Relaxed structures from a DFT study of Ni on In's site at the P core of the perfect 60° dislocation in InP (F-43m)

They can include metastable forms and reference structures, such as a clean host or a free molecule. Learned potentials proposed many of the starting structures, and made any amorphous part.

The defect in the dipole's cell (In287NiP288, charge +2, net moment 1 μB), relaxed in r2SCAN:
576
Lattice="19.6787 -20.5315 -0.9592 23.5939 20.5315 0.4259 0 0 16.707" pbc="T T T"
P 25.753 -0.469 -0.324
P 23.92 -3.845 -0.053
In 19.049 -2.974 -0.069
P 16.7 -3.891 0.007
Ni 12.057 -3.095 0.045
In 26.336 -2.987 -0.045
P 21.709 -7.255 0.117
P 29.088 -7.183 0.147
In 24.115 -6.406 0.095
P 31.575 -3.565 0.102
P 21.512 -17.528 0.212
In 23.96 -16.643 0.215
P 24.132 -14.08 0.229
In 26.574 -13.244 0.25
P 26.639 -10.662 0.201
In 21.777 -9.816 0.198
In 29.074 -9.793 0.233
In 16.915 -6.436 0.186
In 31.518 -6.22 0.202
In 16.807 -16.688 0.268
P 16.951 -14.134 0.329
In 19.342 -13.243 0.259
P 19.379 -10.686 0.25
In 14.634 -9.896 0.383
P 14.578 -7.369 0.391
In 34.209 -2.891 0.414
P 12.248 -10.729 0.532
In 9.897 -6.479 0.637
P 42.152 -0.465 0.584
In 37.478 0.432 0.617
P 35.005 -0.415 0.696
P 7.485 -7.255 0.751
P 10.133 -3.925 0.774
P 38.002 2.954 0.769
In 5.394 -2.924 0.906
In 33.444 4.059 0.942
In 35.856 7.285 0.886
P 33.438 6.565 1.001
P 6.149 -0.436 1.102
In 1.325 0.47 1.113
P 31.086 3.179 1.073
In 31.057 10.737 1.101
In 8.681 0.419 1.2
P 9.226 2.932 1.209
In 28.673 7.377 1.177
P 28.655 9.91 1.204
P 11.773 6.289 1.29
P 26.323 6.437 1.309
In 14.197 7.229 1.347
P 14.211 9.836 1.272
P 21.489 9.814 1.349
In 16.65 10.68 1.336
In 23.888 10.694 1.309
P 16.732 13.261 1.334
P 23.963 13.254 1.344
In 26.356 14.156 1.292
In 11.791 3.674 1.363
In 26.45 3.889 1.366
P 19.112 6.389 1.4
In 21.519 7.253 1.38
In 19.181 14.096 1.371
P 19.416 16.657 1.436
P 26.582 16.711 1.382
In 21.876 17.546 1.437
P 16.846 2.96 1.481
P 24.108 2.966 1.484
In 19.264 3.828 1.495
P 14.843 -0.515 1.564
P 29.312 -0.42 1.731
In 17.235 0.416 1.655
In 24.528 0.434 1.732
P 22.16 -0.457 1.753
In 15.301 -3.034 1.947
P 12.899 -3.922 1.995
P 20.258 -3.849 2.036
In 22.649 -2.985 2.009
In 31.419 0.855 2.031
P 27.671 -3.801 2.08
In 30.116 -2.893 2.128
P 25.371 -7.242 2.197
In 20.488 -6.402 2.197
In 27.794 -6.378 2.22
P 17.938 -17.574 2.347
In 20.352 -16.658 2.307
P 20.523 -14.1 2.343
In 22.936 -13.228 2.321
P 22.99 -10.664 2.29
P 30.277 -10.711 2.336
In 18.191 -9.826 2.341
In 25.411 -9.816 2.285
P 18.11 -7.276 2.278
P 32.733 -7.155 2.315
In 15.806 -13.253 2.43
In 13.304 -6.444 2.397
P 15.817 -10.716 2.461
In 35.209 -6.385 2.461
P 35.401 -3.808 2.509
In 11.039 -9.915 2.62
In 37.923 -2.993 2.571
P 10.991 -7.401 2.698
P 38.578 -0.486 2.698
In 41.03 0.427 2.681
In 34.048 0.678 2.824
In 6.302 -6.438 2.857
In 8.838 -3.148 2.875
In 36.947 3.913 2.87
P 6.441 -3.898 2.956
P 34.554 3.16 3.008
P 37.012 6.44 2.96
In 32.253 7.373 3.101
P 2.505 -0.425 3.175
In 4.982 0.464 3.2
In 29.912 4.048 3.172
P 32.214 9.888 3.173
P 9.574 -0.711 3.31
P 5.486 2.999 3.251
In 7.985 3.807 3.307
P 8.105 6.387 3.299
P 29.864 6.557 3.251
In 27.454 10.73 3.302
In 13.007 10.755 3.347
In 10.562 7.209 3.369
In 25.115 7.283 3.4
P 17.868 9.82 3.43
P 25.076 9.834 3.388
In 20.29 10.673 3.438
P 27.5 13.272 3.363
In 22.793 14.117 3.441
P 13.141 2.878 3.459
P 27.64 3.012 3.46
In 15.566 3.812 3.545
P 15.456 6.389 3.451
P 22.734 6.396 3.47
In 17.883 7.248 3.48
P 20.375 13.238 3.455
P 23.038 16.674 3.514
In 25.46 17.594 3.484
In 13.589 0.322 3.607
P 20.506 2.966 3.601
In 22.891 3.841 3.559
P 18.502 -0.446 3.783
In 20.893 0.422 3.796
In 28.071 0.501 3.781
P 25.75 -0.468 3.855
In 18.94 -2.979 4.049
P 16.556 -3.873 4.088
P 23.916 -3.844 4.12
In 26.333 -2.987 4.131
P 21.706 -7.251 4.293
P 29.089 -7.187 4.326
In 16.87 -6.41 4.335
In 24.113 -6.404 4.271
P 31.574 -3.567 4.279
P 21.522 -17.533 4.386
In 16.806 -16.69 4.443
In 23.975 -16.661 4.386
P 24.139 -14.095 4.406
In 26.583 -13.261 4.429
In 19.342 -13.24 4.434
P 19.379 -10.683 4.426
P 26.643 -10.674 4.381
In 21.775 -9.812 4.373
In 29.076 -9.798 4.414
In 31.518 -6.222 4.38
In 12.061 -3.171 4.384
P 16.954 -14.138 4.504
In 14.602 -9.831 4.522
P 14.506 -7.287 4.482
P 11.463 -0.706 4.453
In 34.208 -2.893 4.59
P 12.233 -10.708 4.694
In 9.81 -6.619 4.811
P 42.178 -0.465 4.756
In 37.474 0.431 4.79
P 7.402 -7.335 4.934
P 35.002 -0.416 4.871
P 38.001 2.951 4.944
P 9.801 -4.126 4.954
In 5.408 -2.935 5.081
In 33.444 4.065 5.117
In 35.853 7.303 5.057
P 31.087 3.182 5.248
P 33.437 6.572 5.173
P 6.085 -0.446 5.313
In 1.365 0.461 5.274
In 31.01 10.677 5.28
In 8.594 0.408 5.377
P 9.226 2.913 5.401
In 28.654 7.348 5.354
P 28.615 9.874 5.382
In 11.797 3.647 5.52
In 26.439 3.874 5.543
P 11.776 6.277 5.468
P 26.305 6.42 5.486
In 14.194 7.23 5.524
P 14.212 9.839 5.451
P 21.494 9.819 5.524
In 16.652 10.682 5.514
In 23.893 10.696 5.484
P 16.735 13.264 5.511
P 23.967 13.254 5.519
In 19.184 14.097 5.547
In 26.361 14.154 5.467
P 19.119 6.401 5.576
In 21.526 7.258 5.557
P 19.424 16.659 5.613
P 26.59 16.705 5.553
In 21.887 17.548 5.613
P 16.859 2.975 5.658
P 24.096 2.957 5.66
In 19.27 3.84 5.673
P 14.934 -0.52 5.755
P 22.13 -0.458 5.922
P 29.316 -0.419 5.905
In 17.279 0.432 5.857
In 24.505 0.424 5.905
P 20.208 -3.842 6.163
In 15.481 -3.009 6.237
In 22.61 -2.99 6.16
In 31.421 0.858 6.207
P 27.669 -3.802 6.255
In 30.115 -2.894 6.305
P 18.08 -7.262 6.426
P 25.368 -7.241 6.371
In 20.462 -6.392 6.359
In 27.792 -6.378 6.395
P 17.937 -17.573 6.522
In 20.351 -16.658 6.475
P 20.52 -14.1 6.516
In 22.934 -13.227 6.487
P 22.987 -10.662 6.463
P 30.278 -10.722 6.516
In 18.176 -9.815 6.505
In 25.409 -9.814 6.456
P 32.733 -7.158 6.493
P 13.204 -3.997 6.508
In 15.8 -13.237 6.589
P 15.796 -10.695 6.595
In 13.355 -6.515 6.622
In 35.208 -6.386 6.637
P 35.401 -3.809 6.685
In 37.923 -2.994 6.744
In 11.04 -9.918 6.804
In 41.026 0.428 6.841
P 11.006 -7.407 6.874
P 38.575 -0.486 6.869
In 6.285 -6.445 7.044
In 34.05 0.679 7
In 36.947 3.917 7.042
In 8.787 -3.161 7.086
P 37.009 6.445 7.128
P 6.394 -3.906 7.167
P 34.555 3.162 7.181
In 29.91 4.042 7.349
In 32.253 7.366 7.279
P 32.213 9.879 7.349
P 2.49 -0.429 7.37
In 4.962 0.457 7.408
P 5.484 2.99 7.437
P 29.862 6.551 7.427
P 9.553 -0.726 7.524
In 7.987 3.785 7.49
P 8.107 6.37 7.486
In 10.567 7.192 7.546
In 27.444 10.722 7.484
In 13.005 10.751 7.525
P 27.485 13.262 7.546
P 13.14 2.859 7.627
P 27.638 3.007 7.636
P 15.453 6.383 7.627
P 22.731 6.395 7.649
In 25.111 7.279 7.579
P 17.867 9.818 7.607
P 25.067 9.829 7.568
In 20.29 10.671 7.614
P 20.376 13.236 7.632
In 22.795 14.114 7.616
In 13.574 0.294 7.727
In 15.56 3.804 7.716
In 22.892 3.842 7.738
In 17.88 7.245 7.656
P 23.045 16.671 7.691
In 25.471 17.587 7.662
P 20.507 2.971 7.781
P 25.746 -0.471 8.024
P 18.517 -0.448 7.989
In 20.9 0.431 7.988
In 28.067 0.496 7.953
P 16.691 -3.875 8.344
P 23.896 -3.844 8.277
In 19.037 -2.972 8.265
In 26.318 -2.991 8.298
In 24.1 -6.403 8.439
In 21.765 -9.81 8.542
P 21.69 -7.248 8.456
P 29.088 -7.187 8.502
In 16.901 -6.42 8.529
P 31.574 -3.567 8.455
P 21.511 -17.532 8.558
In 16.803 -16.679 8.615
In 23.959 -16.644 8.553
P 24.131 -14.082 8.577
In 19.336 -13.237 8.605
In 26.574 -13.248 8.594
P 19.365 -10.677 8.592
P 26.64 -10.665 8.553
In 29.075 -9.798 8.587
In 31.518 -6.222 8.557
P 11.456 -0.687 8.64
P 16.942 -14.122 8.673
In 14.627 -9.891 8.71
P 14.561 -7.363 8.681
In 12.072 -3.145 8.651
In 34.209 -2.891 8.766
P 12.242 -10.728 8.869
P 42.142 -0.467 8.927
In 9.821 -6.632 8.986
P 35.006 -0.414 9.047
In 37.48 0.435 8.966
P 7.41 -7.342 9.11
P 9.816 -4.137 9.138
P 37.999 2.958 9.119
In 35.853 7.287 9.233
In 5.383 -2.94 9.286
In 33.443 4.056 9.293
P 33.436 6.561 9.349
In 1.308 0.468 9.437
P 31.086 3.174 9.423
P 6.088 -0.456 9.525
In 28.656 7.345 9.53
In 31.012 10.67 9.454
In 8.632 0.372 9.619
P 9.221 2.887 9.606
P 11.775 6.248 9.65
P 14.209 9.829 9.629
P 28.615 9.871 9.559
In 26.35 14.146 9.649
In 11.793 3.607 9.69
In 26.443 3.875 9.72
P 26.306 6.419 9.663
In 14.188 7.218 9.698
In 21.517 7.251 9.735
P 21.486 9.811 9.703
In 16.648 10.676 9.69
In 23.884 10.69 9.663
P 23.957 13.248 9.7
P 16.732 13.258 9.688
In 19.181 14.093 9.723
P 26.573 16.697 9.748
P 16.843 2.955 9.836
P 24.1 2.958 9.837
P 19.11 6.388 9.754
P 19.419 16.655 9.788
In 21.88 17.542 9.785
In 19.259 3.826 9.852
P 14.861 -0.544 9.98
In 17.235 0.406 10.04
P 22.155 -0.461 10.097
P 29.311 -0.422 10.08
In 24.522 0.427 10.082
P 20.259 -3.846 10.379
P 27.662 -3.802 10.424
In 15.524 -3.011 10.437
In 22.649 -2.99 10.355
In 31.421 0.849 10.378
P 25.362 -7.238 10.541
In 20.481 -6.399 10.545
In 30.11 -2.896 10.477
P 22.981 -10.659 10.634
In 25.403 -9.811 10.629
P 18.101 -7.275 10.619
In 27.787 -6.377 10.567
P 17.933 -17.57 10.694
In 20.347 -16.656 10.65
P 20.516 -14.098 10.688
In 22.929 -13.224 10.663
P 30.276 -10.724 10.69
In 18.183 -9.826 10.689
P 32.732 -7.161 10.669
P 13.271 -4.072 10.685
In 15.801 -13.244 10.779
P 15.803 -10.703 10.805
In 13.38 -6.589 10.788
In 35.206 -6.388 10.814
P 35.399 -3.81 10.862
In 37.921 -2.994 10.92
In 11.046 -9.947 10.977
P 11.015 -7.438 11.044
P 38.573 -0.487 11.048
In 41.024 0.431 11.026
In 6.292 -6.459 11.218
In 34.05 0.679 11.177
In 36.946 3.917 11.223
In 8.823 -3.219 11.289
P 37.008 6.444 11.312
P 6.414 -3.918 11.352
P 34.552 3.162 11.362
P 2.417 -0.425 11.53
In 4.852 0.488 11.529
In 29.913 4.036 11.526
In 32.253 7.355 11.455
P 32.214 9.867 11.522
P 5.458 3.004 11.603
P 29.862 6.545 11.603
In 7.958 3.82 11.653
P 8.094 6.394 11.652
In 10.56 7.192 11.712
P 25.066 9.828 11.745
In 13.004 10.748 11.7
In 27.444 10.719 11.66
P 27.488 13.26 11.724
P 13.112 2.825 11.837
P 27.64 3.005 11.813
P 15.442 6.364 11.806
P 22.73 6.395 11.825
In 17.871 7.234 11.832
In 25.111 7.278 11.755
P 17.86 9.808 11.785
In 20.283 10.664 11.792
P 20.368 13.23 11.81
In 22.784 14.11 11.796
In 25.445 17.584 11.843
P 9.612 -0.807 11.884
In 15.554 3.785 11.897
In 22.893 3.842 11.913
P 23.025 16.667 11.872
P 20.509 2.967 11.957
P 18.545 -0.455 12.145
In 13.689 0.316 12.07
In 28.072 0.496 12.133
P 25.752 -0.471 12.205
In 20.923 0.429 12.153
P 16.702 -3.89 12.542
P 23.919 -3.845 12.47
In 19.051 -2.974 12.461
In 26.335 -2.99 12.481
P 21.704 -7.253 12.641
In 24.111 -6.405 12.621
P 31.572 -3.567 12.629
P 21.507 -17.527 12.738
In 23.955 -16.645 12.734
P 26.636 -10.66 12.728
In 21.772 -9.814 12.724
P 29.085 -7.184 12.675
In 16.91 -6.434 12.713
In 31.516 -6.221 12.731
In 16.806 -16.688 12.794
P 24.128 -14.081 12.754
In 19.34 -13.242 12.784
In 26.569 -13.242 12.773
P 19.374 -10.684 12.774
In 29.072 -9.795 12.759
P 16.949 -14.134 12.854
In 14.622 -9.868 12.911
P 14.554 -7.331 12.905
In 12.195 -3.473 12.868
In 34.207 -2.892 12.941
P 11.564 -0.968 12.961
P 12.24 -10.715 13.062
P 42.147 -0.465 13.113
In 37.476 0.432 13.144
In 9.829 -6.717 13.171
P 35.003 -0.416 13.225
P 7.405 -7.369 13.284
P 9.846 -4.227 13.319
P 38.001 2.953 13.296
In 35.855 7.297 13.418
In 5.386 -2.951 13.455
In 33.446 4.063 13.474
P 33.438 6.57 13.533
P 5.929 -0.425 13.636
In 1.319 0.473 13.639
P 31.088 3.182 13.606
In 31.009 10.646 13.627
In 8.355 0.431 13.704
In 28.654 7.337 13.705
P 28.611 9.861 13.735
P 9.159 2.893 13.75
P 11.758 6.251 13.824
P 26.304 6.416 13.839
P 14.205 9.821 13.805
In 23.887 10.691 13.841
In 26.351 14.149 13.822
In 11.743 3.618 13.874
In 26.443 3.872 13.896
P 19.113 6.394 13.93
In 14.181 7.208 13.877
In 21.521 7.254 13.912
P 21.488 9.814 13.88
In 16.644 10.671 13.868
P 23.958 13.249 13.876
P 16.728 13.254 13.865
In 19.177 14.091 13.901
P 26.571 16.701 13.924
P 16.856 2.958 14.014
P 24.1 2.956 14.013
In 19.27 3.836 14.027
P 19.412 16.654 13.966
In 21.871 17.546 13.966
P 14.992 -0.531 14.172
In 17.341 0.427 14.214
P 22.153 -0.462 14.279
P 29.316 -0.418 14.26
In 24.522 0.426 14.26
In 22.657 -2.989 14.538
P 20.269 -3.851 14.568
P 27.671 -3.8 14.608
In 15.513 -3.028 14.614
In 31.421 0.858 14.562
P 25.369 -7.238 14.724
In 20.489 -6.404 14.727
In 27.793 -6.376 14.747
In 30.117 -2.893 14.657
In 20.348 -16.656 14.835
In 22.932 -13.225 14.845
P 22.986 -10.661 14.816
In 25.407 -9.811 14.81
P 18.11 -7.281 14.803
P 32.73 -7.158 14.844
P 17.935 -17.572 14.876
P 20.519 -14.098 14.87
P 30.274 -10.714 14.864
In 18.191 -9.831 14.87
In 15.807 -13.253 14.955
P 15.812 -10.714 14.982
In 13.395 -6.537 15.04
In 35.206 -6.387 14.99
P 35.397 -3.809 15.038
P 13.235 -4.01 15.099
In 37.918 -2.994 15.099
In 11.053 -9.923 15.176
P 38.572 -0.487 15.228
In 41.022 0.43 15.209
P 11.035 -7.409 15.258
P 11.477 -1.178 15.344
In 6.281 -6.481 15.386
In 8.816 -3.255 15.423
In 34.051 0.678 15.355
In 36.949 3.913 15.399
P 6.411 -3.948 15.525
P 34.555 3.16 15.539
P 37.012 6.44 15.488
In 32.257 7.371 15.639
P 9.386 -0.75 15.717
P 2.455 -0.422 15.727
In 29.912 4.048 15.706
P 32.223 9.887 15.706
In 4.907 0.491 15.775
P 5.463 3.013 15.788
In 7.96 3.825 15.83
P 8.093 6.399 15.831
P 29.866 6.558 15.783
In 27.446 10.713 15.838
In 10.554 7.206 15.89
In 25.113 7.277 15.933
P 25.069 9.827 15.923
In 13.004 10.752 15.875
P 27.48 13.252 15.899
P 13.085 2.825 16.003
P 27.641 3.012 15.991
P 15.437 6.353 15.981
P 22.733 6.395 16.002
In 17.868 7.228 16.01
P 17.858 9.804 15.962
In 20.282 10.664 15.969
P 20.369 13.23 15.986
In 22.786 14.112 15.972
P 23.026 16.67 16.047
In 25.445 17.592 16.02
In 13.587 0.295 16.124
P 20.513 2.968 16.133
In 15.546 3.769 16.074
In 22.897 3.843 16.09
P 18.549 -0.453 16.346
In 20.928 0.431 16.342
In 28.073 0.501 16.311
